First-principles data

1. monoclinic V2Se9(110)/cubic AlAs(110) heterojunction: r2SCAN+rVV10 with HSE06 band edges VBO (V2Se9 − AlAs) -0.165 eV, CBO (V2Se9 − AlAs) -0.611 eV
2. orthorhombic PbZrO3(001)/tetragonal AlInP2(100) [zincblende (110)] heterojunction: r2SCAN+rVV10 with HSE06 band edges VBO (PbZrO3 − AlInP2) -2.21 eV, CBO (PbZrO3 − AlInP2) -0.862 eV
3. orthorhombic YF3(101)/cubic CaF2(111) heterojunction: r2SCAN+rVV10 with HSE06 band edges VBO (YF3 − CaF2) -0.726 eV, CBO (YF3 − CaF2) 0.0950 eV
4. cubic InSb(111)B/rhombohedral Al2O3(0001) heterojunction, fit 3: r2SCAN+rVV10 with HSE06 band edges VBO (InSb − Al2O3) 2.24 eV, CBO (InSb − Al2O3) -5.87 eV
5. cubic ZnSe(110)/orthorhombic ScAlO3(100) heterojunction: r2SCAN+rVV10 with HSE06 band edges VBO (ZnSe − ScAlO3) 2.57 eV, CBO (ZnSe − ScAlO3) -1.63 eV
6. cubic BN(100)/tetragonal Ba2ZrO4(001) heterojunction: r2SCAN+rVV10 with HSE06 band edges VBO (BN − Ba2ZrO4) 1.42 eV, CBO (BN − Ba2ZrO4) 2.61 eV
7. trigonal La2O3(0001)/cubic CaF2(111) heterojunction: r2SCAN+rVV10 with HSE06 band edges VBO (La2O3 − CaF2) 2.54 eV, CBO (La2O3 − CaF2) -1.68 eV
8. C2/c BiVO4(010) on Ia-3 Lu2O3(100): r2SCAN+rVV10 with HSE06 band edges VBO (BiVO4 − Lu2O3) -0.141 eV, CBO (BiVO4 − Lu2O3) -2.72 eV
9. monoclinic InNbO4(010)/4H SiC(11-20) heterojunction: r2SCAN+rVV10 with HSE06 band edges VBO (InNbO4 − SiC) -2.32 eV, CBO (InNbO4 − SiC) -0.595 eV
10. cubic BaF2(110)/hexagonal MoTe2(0001) heterojunction: r2SCAN+rVV10 with HSE06 band edges VBO (BaF2 − MoTe2) -3.38 eV, CBO (BaF2 − MoTe2) 4.24 eV
11. rhombohedral TlSbTe2(0001)/rhombohedral Bi2Te2S(0001) heterojunction: r2SCAN+rVV10 with HSE06 band edges VBO (TlSbTe2 − Bi2Te2S) 1.04 eV, CBO (TlSbTe2 − Bi2Te2S) 0.919 eV
12. rhombohedral NaHF2(01-12)/monoclinic InTaO4(010) heterojunction: r2SCAN+rVV10 with HSE06 band edges VBO (NaHF2 − InTaO4) -2.74 eV, CBO (NaHF2 − InTaO4) 1.31 eV